DFT results

[r2SCAN] Ca1 Ge1 O6 Se1 (P-31c): elastic shear modulus = 69.1 GPa, E = 176 GPa, ν = 0.27, crystal density = 4.58 g/cm^3, K = 118 GPa, universal elastic anisotropy (A_U) = 1.1
[r²SCAN+rVV10] Cs2 Mn1 P2 Se6 (P21/c): elastic shear modulus = 8.9 GPa, E = 23.1 GPa, ν = 0.30, crystal density = 4.34 g/cm^3, K = 18.4 GPa, universal elastic anisotropy (A_U) = 3.1
[r²SCAN+U] K2 Mn1 Na1 O4 (Fddd): elastic shear modulus = 23.5 GPa, E = 59.7 GPa, ν = 0.27, crystal density = 2.94 g/cm^3, K = 43.3 GPa, universal elastic anisotropy (A_U) = 0.32
[r2SCAN] Pd1 Y2 Zn3 (Pmm2): elastic shear modulus = 31.2 GPa, E = 82.9 GPa, ν = 0.33, crystal density = 6.64 g/cm^3, K = 76.4 GPa, universal elastic anisotropy (A_U) = 0.27
[r2SCAN] Cd1 Cs2 O6 Se2 (R-3m): elastic shear modulus = 19.7 GPa, E = 51.3 GPa, ν = 0.30, crystal density = 5.09 g/cm^3, K = 39.9 GPa, universal elastic anisotropy (A_U) = 1.1
[r2SCAN] Sr2AgWO6 (C2/m): elastic shear modulus = 36.6 GPa, E = 99.0 GPa, ν = 0.35, crystal density = 6.78 g/cm^3, K = 102 GPa, universal elastic anisotropy (A_U) = 1.7
[r2SCAN] VPt2Al4 (R-3m): elastic shear modulus = 86.4 GPa, E = 219 GPa, ν = 0.27, crystal density = 8.43 g/cm^3, K = 159 GPa, universal elastic anisotropy (A_U) = 0.27
[r2SCAN] B3 Ba7 Br1 O13 Si1 (P63mc): elastic shear modulus = 30.1 GPa, E = 79.1 GPa, ν = 0.31, crystal density = 5.30 g/cm^3, K = 70.1 GPa, universal elastic anisotropy (A_U) = 0.17
[r2SCAN] Ca1 O2 (C2/c): elastic shear modulus = 47.5 GPa, E = 123 GPa, ν = 0.29, crystal density = 3.15 g/cm^3, K = 98.6 GPa, universal elastic anisotropy (A_U) = 0.27 [expt.: Ca1 O2 (I4/mmm): density = 3.23 g/cm³]
[r2SCAN] Ba1 K2 Nb2 O7 (I4/mmm): elastic shear modulus = 53.3 GPa, E = 137 GPa, ν = 0.28, crystal density = 4.81 g/cm^3, K = 99.7 GPa, universal elastic anisotropy (A_U) = 1.9
[r2SCAN] Cu3 La2 Pt1 (Fmmm): elastic shear modulus = 14.0 GPa, E = 39.7 GPa, ν = 0.42, crystal density = 8.71 g/cm^3, K = 80.8 GPa, universal elastic anisotropy (A_U) = 1.6
[r2SCAN] Ge12 Nd1 Pt4 (Im-3): elastic shear modulus = 21.8 GPa, E = 61.6 GPa, ν = 0.41, crystal density = 9.23 g/cm^3, K = 119 GPa, universal elastic anisotropy (A_U) = 1.5
[r2SCAN] B12 H12 Th1 (Cc): elastic shear modulus = 8.3 GPa, E = 20.8 GPa, ν = 0.25, crystal density = 2.52 g/cm^3, K = 12.6 GPa, universal elastic anisotropy (A_U) = 2.3
[r²SCAN+rVV10] La6AsP2S3 (C2/m): elastic shear modulus = 46.6 GPa, E = 117 GPa, ν = 0.26, crystal density = 5.51 g/cm^3, K = 80.9 GPa, universal elastic anisotropy (A_U) = 1.2
[r²SCAN+rVV10] C9H6S2 (P-1): elastic shear modulus = 6.8 GPa, E = 17.3 GPa, ν = 0.27, crystal density = 1.56 g/cm^3, K = 11.9 GPa, universal elastic anisotropy (A_U) = 2.0
[r2SCAN] Nb5 Ta4 (I4/mmm): elastic shear modulus = 46.7 GPa, E = 129 GPa, ν = 0.39, crystal density = 12.2 g/cm^3, K = 188 GPa, universal elastic anisotropy (A_U) = 0.24